{"formula": "SbIBr2Cl6", "sg": "C2", "xc": "HSE06", "theoretical E_g (direct) [eV]": 2.73}
{"formula": "La3W2N7", "sg": "Fmm2", "xc": "r²SCAN", "V/N [Å^3/atom]": 14.0}